Ga1 Ge3 Lu3 O14 Si1 in C2/m
functional: r²SCAN
harmonic mean of the directional hole effective masses: 1.756 m_e
highest zone-center phonon frequency of the computed cell: 845.0 1/cm

Al1 Cu1 F6 in R-3
functional: r²SCAN+D3(BJ)-ATM
remark: doubtful
harmonic mean of the directional hole effective masses: 3.494 m_e

Cd3 Se7 Zn4 in R3
functional: r²SCAN
harmonic mean of the directional hole effective masses: 0.261 m_e

Ge2 H3 K1 O5 in P1
functional: r²SCAN
remark: doubtful
harmonic mean of the directional hole effective masses: 2.771 m_e

BaPdF6 (barium hexafluoropalladate) in Fm-3m
functional: r²SCAN
remark: doubtful
harmonic mean of the directional hole effective masses: 7.768 m_e

Br4 Ca2 Cl2 K1 Na1 in Amm2
functional: HSE06
harmonic mean of the directional hole effective masses: 1.474 m_e
Hill shear modulus: 7.26 GPa
polycrystalline Young's modulus (Hill): 19.14 GPa
highest zone-center phonon frequency of the computed cell: 228.2 1/cm
mixing energy relative to KCaClBr2 and NaCaClBr2 in the Cmcm structure: 2.247 meV per atom
polycrystalline Poisson's ratio ν (Hill average): 0.319

Hg2 S4 Si1 in I-4
functional: r²SCAN
harmonic mean of the directional hole effective masses: 0.956 m_e

AgRhS2 in R-3m
functional: optB88-vdW
harmonic mean of the directional hole effective masses: 0.962 m_e

Cs1 F6 Na1 Pb1 in P312
functional: r²SCAN+rVV10
remark: doubtful
harmonic mean of the directional hole effective masses: 3.638 m_e

BiSbO4 in P1
functional: r²SCAN
remark: doubtful: two programs disagree under PBEsol
harmonic mean of the directional hole effective masses: 3.776 m_e

HfZrN2O in I4mm
functional: PBEsol
remark: doubtful
harmonic mean of the directional hole effective masses: 0.583 m_e

Mn1 O6 S1 Sr2 in Fm-3m
functional: PBEsol
remark: not the ground state; doubtful
harmonic mean of the directional hole effective masses: 0.899 m_e